Calculations on the etch reaction ScF3(s) + 2 C2H6(g) → ScF(C2H5)2(g) + 2 HF(g) of periodic bulk crystal of ScF3 (Pm-3m) with ωB97M-V//r2SCAN+rVV10 (remark: only r2SCAN+rVV10 has a lab check's verdict) yield an overall reaction energy per atom removed of 9.03 eV.
Calculations on the etch reaction ZrO2(s) + 4 CH3COOH(g) → Zr(CH3COO)4(g) + 2 H2O(g) of periodic bulk crystal of ZrO2 (P21/c) with HSE06-D3(BJ)//r2SCAN+rVV10 (remark: only r2SCAN+rVV10 has a lab check's verdict) yield an overall reaction energy per atom removed of 0.67 eV.
With HSE06-D3(BJ)//r2SCAN+rVV10, we obtain for the reaction Al* + 3 F* + 3 HCOOH(g) → Al vacancy + Al(HCOO)3(g) + 3 HF(g) at a top Al atom (originally bonded to 5 F) on alpha-AlF3(11-20) (1.39 nm² supercell) (remark: r2SCAN+rVV10 missed its lab check on which materials etch) an overall reaction energy per atom removed of 3.75 eV.
With rev-vdW-DF2//r2SCAN+rVV10, we obtain for the reaction Ga* + 3 F* + HBr(g) → Ga vacancy + GaF2Br(g) + HF(g) at a top Ga atom (originally bonded to 6 F) on GaF3(01-12) (6-fold coordinated site) (2.01 nm² supercell) (remark: r2SCAN+rVV10 missed its lab check on which materials etch) an overall reaction energy per atom removed of 3.07 eV.
With HSE06-D3(BJ)//r2SCAN+rVV10, we obtain for the reaction Y* + 3 F* + SiCl4(g) → YF2Cl(g) + SiFCl3(g) at the added Y atom (originally bonded to 6 F) on YF3(010) slab with one more YF3 unit (1.66 nm² supercell) (remark: r2SCAN+rVV10 missed its lab check on which materials etch) an overall reaction energy per atom removed of 2.84 eV.
With r2SCAN+rVV10, we obtain for the reaction Hf* + 4 F* + 2 Si(CH3)3(OCH3)(g) → Hf vacancy + HfF2(OCH3)2(g) + 2 SiF(CH3)3(g) at a top Hf atom (originally bonded to 6 F) on HfF4(-111) (1.78 nm² supercell) (remark: this method missed its lab check on which materials etch) an overall reaction energy per atom removed of 2.67 eV.
With RPBE//r2SCAN+rVV10, we obtain for the reaction Cu* + Cl* + en(g) → Cu vacancy + CuCl(en)(g) (en = ethylenediamine) at a top Cu atom (originally bonded to 3 Cl) on CuCl(110) (1.60 nm² supercell) (remark: not checked against measurements; the whole slab distorted, so it may not be the real surface) an overall reaction energy per atom removed of 0.01 eV.